Simulation summary

1. R-type MoS2 homobilayer with AbA BcB stacking, at -1% biaxial strain, sites lettered from the bottom, anions in capitals: rev-vdW-DF2 (remark: not checked against measurements) valence band edge referenced to the upper vacuum level -5.813 eV, E_CBM w.r.t. the vacuum above the top surface -4.484 eV
2. 5-layer stack of WS2 in AbA BaB CbC BcB CbC stacking, sites lettered from the bottom, anions in capitals: DFT (LDA) (remark: not checked against measurements) valence band edge referenced to the upper vacuum level -5.255 eV, E_CBM w.r.t. the vacuum above the top surface -4.332 eV
3. 5-layer stack of BN in Ab Ca Bc Ca Ab stacking, sites lettered from the bottom, anions in capitals: DFT (LDA) (remark: not checked against measurements) valence band edge referenced to the upper vacuum level -5.886 eV, E_CBM w.r.t. the vacuum above the top surface -1.826 eV
4. 5L WSe2 (AbA/BaB/AbA/BaB/AbA stacking), sites lettered from the bottom, anions in capitals: optB86b-vdW (remark: not checked against measurements) valence band edge referenced to the upper vacuum level -5.057 eV, E_CBM w.r.t. the vacuum above the top surface -4.004 eV